DFT results

* ScGeTaO6 in P42nm, (100) surface, 4.6 Å film: HSEsol VBM depth below vacuum 9.1 eV
* BaSrTe2 in P4/mmm: MACE-MPA-0 (machine-learned potential) formation energy -1.8 eV per atom
* Sn3S5Se in P31m, no. 157, free-standing 2D crystal, 1-layer slab: LDA formation energy -0.4 eV per atom
* YRhAl4Ge2 in R-3m, no. 166, neutral Al-on-Ge antisite (AlGe), supercell size: 32 atoms: r²SCAN DOS within ~0.4 eV of E_F 0.272 states/eV per atom
* La3CuO6, film with its surfaces parallel to the (110) planes, thickness t ≈ 10 Å (ordered-cell indices), Se substitution at the outermost O sites: HSEsol VBM depth below vacuum 6.2 eV
* Y3Rh2In in P4/mmm, (110) surface, 9.5 Å film: GGA-PBEsol (remark: doubtful) DOS within ~0.2 eV of E_F 0.781 states/eV per atom
* RbAgPtF6 in P312, no. 149: GGA-PBEsol theoretical largest spacing between adjacent energy levels near the Fermi level 2.272 eV, theoretical gap between the highest occupied and lowest unoccupied levels 2.272 eV
* Mg7Y3Ru in P63/mmc, no. 194, Ta substituting for Y (TaY), 1 out of 12: GGA-PBEsol DOS within ~0.4 eV of E_F 0.658 states/eV per atom
* SrLa5Ag6, film with its surfaces parallel to the (010) planes, film thickness ~8 Å, {110}-oriented with respect to the parent cubic axes: LDA workfunction 3.2 eV
* perovskite YGaO3 in Pnma, Cd substituting for Y, 1 in 8: r²SCAN substitutional energy 8.6 eV
* MnN in I4/mmm, S substituting for N, 1 in 16: BEEF-vdW DOS within ~0.4 eV of E_F 0.513 states/eV per atom, spin polarisation near the Fermi level -0.03 %, net magnetic moment of the simulation cell (spin only) 0.531 Bohr magnetons, highest spin magnetic moment among all atomic sites 3.129 Bohr magnetons
* Zr2TiS6, neutral Zr-site vacancy (VZr) in a sheet, supercell size: 27 atoms: LDA (remark: doubtful) E_vac − E_CBM 5.7 eV
* Bi2SSe2 in R3m, sheet, 2 layers: rVV10 (remark: doubtful) E_vac − E_CBM 5.9 eV
* NaHgPS4 in I-4, no. 82: GGA-PBEsol hole effective mass (harmonic mean over directions) 1.468 m0
* LaScTiIr2(100) in I-4m2, no. 119, 4.3 Å slab: PBEsol+DMFT largest screened d-shell local moment in the paramagnetic phase 0.188 Bohr magnetons, max. instantaneous d moment 1.581 Bohr magnetons, quasiparticle mass enhancement 1/Z 1.091
* TaRhP in Pnma, no. 62, S substituting for P (SP), 1 out of 8: HSE06 DOS within ~0.4 eV of E_F 0.387 states/eV per atom
* Mo2S3Te in Pmc21, no. 26: HSE06 theoretical E_g (direct) 1.709 eV
* YCoSb2 in P4/nmm, no. 129, neutral Co-site vacancy (VCo), vs. pure elements, 32 atoms/cell: BEEF-vdW (remark: doubtful: it includes the strain energy of another functional's geometry) defect formation energy -0.1 eV
* TiMo2S5Se in Cm, sheet, 2 layers: rVV10 cleaving energy 0.5 J/m^2
* Be3ZnO4 in I-42m, (100) surface, 10.0 Å film: GGA-PBEsol VBM depth below vacuum 6.9 eV
* Mg8HfZr3Pb4 in I4/mmm, no. 139: PET-MAD-S 1.6 (machine-learned potential) isotropic aggregate V_S 2.289 km/s, Debye temperature from elastic wave velocities 268.6 K
* AlIn4P2Sb3 in Cm, no. 8: SCAN+rVV10 (remark: doubtful: it includes the strain energy of another functional's geometry) enthalpy of mixing ΔH_mix from the Imm2 end members In5P2Sb3 and Al5P2Sb3 10.89 meV/atom
* MgSc2Al9 in P4/mmm, no. 123, neutral Mg-on-Sc antisite (MgSc), supercell size: 48 atoms: r2SCAN+D3(BJ)-ATM DOS within ~0.4 eV of E_F 0.340 states/eV per atom
* Ti8MoRh23 in P4/mmm, no. 123: HSE06 DOS within ~0.4 eV of E_F 0.548 states/eV per atom
* Zr5Cu2Al in I4/mmm, (100) surface, 6.4 Å film: HSEsol theoretical band gap 0.0 eV
* MgCd2Ga in Cmcm, no. 63: GGA-PBEsol (remark: doubtful) volume per atom 20 Å3/atom
* Sc6GeS5(010) in C2/m, no. 12, 11.0 Å slab: r²SCAN surface energy γ 1.1 J/m^2
* Cd4HgSeTe4 in I-4, no. 82: GGA-PBEsol volume per atom 33 Å3/atom
* 6H-BaFeO3 in P63/mmc, no. 194, Cl substituting for Fe (ClFe) (site 2 of 2), 1 out of 6: GGA-PBEsol lattice constant a 5.616 Å, cell length c 14.02 Å, avg. dopant–NN distance (6 neighbors) 1.964 Å, change in cell volume per atom 4.927 %
* La3Ag2Zn, (110) film, about 11 Å thick ({110} on the underlying cubic axes), with Y for the outermost La: vdW-DF2 workfunction 3.7 eV
* Sr4BiTe2Br(100) in I4/mmm, no. 139, 9.9 Å slab: GGA-PBEsol E_vac − E_CBM 2.6 eV
* Mg4CuGa in C2/c, no. 15: SevenNet-0 (machine-learned potential) (remark: without LO-TO splitting) maximum zone-center phonon frequency (no LO-TO splitting) 237 cm-1